MgPd₃ in Pmmn, orthorhombic
functional: r2SCAN
imaginary part of the dielectric constant due to interband transitions at 3 eV: 11
imaginary part of the dielectric constant due to interband transitions at 5 eV: 5.4

AgBiCoF₆ in P3̄1c, trigonal
functional: r2SCAN+U
max. atomic-sphere spin moment ms: 2.65 Bohr magnetons

Zr4Ir3Pt in Pm
functional: r2SCAN
reflectivity at 450 nm: 51 %
reflectivity at 550 nm: 50 %
reflectivity at 633 nm: 48 %
reflectivity at 650 nm: 49 %

FeCo₂PdN in P4/mmm, tetragonal
functional: r2SCAN
shear modulus of elasticity: 97.9 GPa
Young's modulus E: 254 GPa
lateral contraction ratio ν: 0.30
calculated density: 8.85 g/cm3
modulus of hydrostatic compression: 211 GPa
universal anisotropy index (5G_V/GR + KV/KR − 6): 0.19

NiRh₂O₆ in P3̄1m, trigonal
functional: r2SCAN+U
magnetic polarization J: 0.25 T
spin polarisation P(EF): -100 %

MnRh₂O₄ in Fd3̄m, cubic
functional: r2SCAN+U
shear modulus of elasticity: 50.6 GPa
Young's modulus E: 139 GPa
lateral contraction ratio ν: 0.38
calculated density: 6.70 g/cm3
modulus of hydrostatic compression: 189 GPa
universal anisotropy index (5G_V/GR + KV/KR − 6): 0.21

C₁₄H₁₆O₃ in P2₁/m, monoclinic
functional: HSE06
calculated Eg: 2.8 eV

Ge₂PoO₆ in P3̄1m, trigonal
functional: HSE06
calculated direct band gap: 4.16 eV
calculated Eg (with SOC): 2.53 eV
calculated Eg^dir (with SOC): 2.66 eV

MnVO₄ in C2/m, monoclinic
functional: r2SCAN+U
magnetic moment per atom: 0.0 μB/atom

K₂Ge₃Cl₈ in C2/m, monoclinic
functional: HSE06
calculated direct band gap: 4.04 eV
calculated Eg (with SOC): 3.89 eV

CaCu₆O₈ in Fm3̄m, cubic
functional: r2SCAN
magnitude of CQ(Cu): 9.35 MHz
position of the highest-frequency peak in the copper NQR spectrum: 4.98 MHz
principal EFG component Vzz at the O site: -15.0 ×10²¹ V/m²
EFG asymmetry (O): 0.17
magnitude of CQ(O): 9.28 MHz
position of the highest-frequency peak in the oxygen NQR spectrum: 2.77 MHz

HfMoMn4 in F-43m
functional: r2SCAN
density of states at the Fermi energy including spin-orbit interaction: 0.66 per eV per atom